DFT results

## Al₄TeSeS₂ (P3m1, no. 156), Si_Al (site 3 of 4), substitution level 1/16
DFT (LDA) results
substitution energy: 1.9 eV

## Hf7TiC4N4 (Pmm2), neutral C vacancy (next to 4 Hf and 2 Ti), 32-atom cell
DFT-PBE results
mean outward shift of the defect site's first shell of neighbours: 0.106 Å
largest shift of a host atom: 0.171 Å

## TiNi₂AuZn₂ (P4mm, no. 99)
DFT-PBE results
lowest optical phonon at the zone centre (negative if imaginary): 68.75 cm⁻¹

## PbSiGe₂ (112̄0) (P3m1, no. 156), 10.6 Å thick film
DFT-PBE results
work function: 4.2 eV

## hafnium zirconate (HfZrO₄) (P2₁/c, no. 14), (001) facet, 5.4 Å thick film
DFT-PBEsol results
calculated band gap: 3.5 eV

## ThTl₃, (111) surface slab, thickness of about 11 Å, with substitution of the outermost Th by Y
r2SCAN+SOC results
remark: doubtful
density of states within about 0.2 eV of the Fermi level: 0.676 states/eV per atom

## TiMoC (P3m1, no. 156)
DFT-PBEsol results
density of states within about 0.2 eV of the Fermi level: 0.639 states/eV per atom
mean Fermi velocity: 2.082 10⁵ m/s

## bismuth telluride iodide (BiTeI) (P6₃mc, no. 186), two-dimensional (2D) nanosheet, 4-layer-thick film
rVV10 results
remark: doubtful
electron affinity: 4.1 eV

## C15 HfZn₂, Ta_Hf, dopant: Ta, 25%
DFT-r2SCAN results
lattice constant a: 7.219 Å
mean distance from the doped site to its 16 nearest neighbours: 3.010 Å
change in volume per atom: -2.383 %

## gallium(III) arsenide (GaAs), (110) facet, 8.0 Å thick film
revTPSS results
remark: doubtful: it includes the strain energy of another functional's geometry
surface energy: 0.6 J/m²
expt.: surface energy = 0.76 J/m² ((110) face, fracture surface energy)

## In₂Ga₂As₃Sb (R3m, no. 160), Sn_In (next to 4 As), substitution level 1/8
DFT-PBEsol results
lattice constant a: 4.253 Å
lattice constant c: 41.62 Å
mean distance from the doped site to its 4 nearest neighbours: 2.650 Å
change in volume per atom: 0.865 %

## FeCoB₂ (100) (Pmn2₁, no. 31), 7.5 Å thick film
DFT-PBE results
net magnetic moment: 0.3 μB per atom

## NbMoPt4Si6 (Pm)
DFT-PBEsol results
lattice constant a: 5.474 Å
lattice constant b: 3.527 Å
lattice constant c: 9.194 Å

## WMoO₆ (Pmn2₁, no. 31)
DFT-r2SCAN results
remark: doubtful: it includes the strain energy of another functional's geometry
formation energy: -2.1 eV per atom

## InAl₃O₆ (R3, no. 146), neutral v_Al (site 1 of 3), supercell of 40 atoms
DFT-PBE results
net spin moment of the cell: 3 μB
largest spin moment on one atom: 0.308 μB

## indium(III) antimonide (InSb), (110) facet, 14.1 Å thick film
DFT-r2SCAN results
ionization potential: 4.7 eV
expt.: ionisation energy = 4.84 eV (single crystal, (110) face, 1x1 surface)

## CoP2 (P21/c)
r2SCAN+rVV10 results
volume: 13 Å³ per atom

## In₅AlP₆ (P4̄m2, no. 115), neutral Al_In (site 3 of 3), 24-atom supercell, referenced to the pure elements
DFT-r2SCAN results
remark: doubtful: it includes the strain energy of another functional's geometry
formation energy: -0.5 eV

## NiCu₂ (100) (C2/m, no. 12), 7.6 Å thick film
SevenNet-l3i5 (machine-learned potential) results
surface energy: 1.9 J/m²

## InGaS₃ (R3c, no. 161)
DFT-PBEsol results
elastic constant C13: 53.85 GPa
elastic constant C33: 128.0 GPa
elastic constant C44: 19.54 GPa
Poisson's ratio (Hill average): 0.358
longitudinal speed of sound in a polycrystal: 5.124 km/s
transverse speed of sound in a polycrystal: 2.407 km/s

## GeSi3O8 (Cmmm), neutral Si vacancy (site 2 of 2), 24-atom cell
DFT (LDA) results
remark: doubtful: the moment doesn't fit the electron count, so bands are partly filled on this k-mesh
net spin moment of the cell: 2.5 μB
largest spin moment on one atom: 0.349 μB

## B-tantalum(V) oxide (001) (C2/c, no. 15), 10.7 Å thick film
DFT-r2SCAN results
electron affinity: 5.4 eV
expt.: Ta2O5 (phase not stated): electron affinity = 3.2 eV

## ScZr (P3m1), neutral Zr-on-Sc antisite (site 3 of 5), 40-atom cell
DFT-PBE results
mean outward shift of the defect site's first shell of neighbours: -0.007 Å
largest shift of a host atom: 0.021 Å

## Na2PdC2 (P-3m1), As substituting for C, 1 in 12
DFT-r2SCAN results
lattice constant a: 4.487 Å
lattice constant c: 5.391 Å
mean distance from the doped site to its nearest neighbour: 1.699 Å
change in volume per atom: 5.168 %